Calculated properties

When a neutral In-on-Zn antisite (site 2 of 2) in MgRh4Zn2In (space group P4/mmm) (32-atom cell) is calculated with PBEsol, the density of states within about 0.4 eV of the Fermi level is 0.508 states/eV per atom. We ran r2SCAN on a neutral yttrium-on-scandium antisite (site 1 of 4) in AlSc₄YN₆ (space group Pm) (24-atom host supercell, chemical potentials taken from the elemental phases) and found that its defect formation energy is 1.31 eV. When a (101)-oriented surface of WNb₄Ge₃ (space group I4/mcm) (t_film = 11.4 Å) is calculated with LDA, the work function is 4.09 eV. When a neutral Mo vacancy (next to 4 Mo and 4 W) in W2Mo5 (space group I4/mmm) (35-atom cell, W-rich) is calculated with r2SCAN, the defect formation energy is 3.42 eV. We ran r2SCAN+D3(BJ) on SbAt₃ (space group R3̄) and found that its energy of formation is -0.53 eV per atom. When a (101̄0)-oriented surface of Sn₂Al₃RuY₃ (space group P6̄2m) (t_film = 6.2 Å) is calculated with HSE03, the calculated band gap is 0.00 eV. We ran TPSS on ScSCl (space group Pmmn) (remark: doubtful) and found that its mean electron mass is 0.92 electron masses. We ran r2SCAN on a cobalt-on-iridium substitution in IrMg₄Ca (space group Pmma) (1-in-4 replacement) and found that its density of states within about 0.4 eV of the Fermi level is 0.526 states/eV per atom. We ran HLE17 on MoUC₂ (space group Pnma) and found that its density of states within about 0.4 eV of the Fermi level is 1.416 states/eV per atom. When Co₆ZrSi₆ (space group P6/mmm) is calculated with PBEsol, the energy of formation is -0.69 eV per atom. When a (0001)-oriented surface of Bi₂Ti₆N (space group P3̄m1) (t_film = 4.8 Å) is calculated with vdW-DF2, the density of states within about 0.2 eV of the Fermi level is 1.640 states/eV per atom. When a (101̄1)-oriented surface of Co₆ScGe₆ (space group P6/mmm) (t_film = 11.3 Å) is calculated with LDA (remark: doubtful: it includes the strain energy of another functional's geometry), the surface energy is 1.97 J/m². When Fr₃OI (space group P6₃/mmc) is calculated with PBEsol, the energy of formation is -1.31 eV per atom. When a neutral vacant manganese site (site 2 of 2) in MnLiPO₅ (space group P1̄) (32-atom supercell) is calculated with HSE06 (remark: doubtful), the calculated widest gap near the Fermi level is 1.565 eV, the calculated gap between filled and empty levels is 1.565 eV and the largest spin moment on one atom is 2.554 μB. When a (110)-oriented film of AlCoVTi (~8 Å thick, outermost Al replaced by Ga) is calculated with r2SCAN (remark: doubtful), the work function is 4.33 eV. When Ni₅O₈ (space group C2/m) is calculated with r2SCAN+rVV10 (remark: not the ground state), the largest spin moment on one atom is 1.571 μB.